According to B3LYP-D4/C-PCM, the second intermediate in the aqueous cleavage of the B-N bond of B(NH2)(OH)-NHB(NH2)2 (a cluster model of boron nitride) by H3PO4 (3 further explicit waters, etchant at 1 mol/L, associative path; at this point: adduct) has a B-N distance (bond to the leaving group) of 1.613 Å.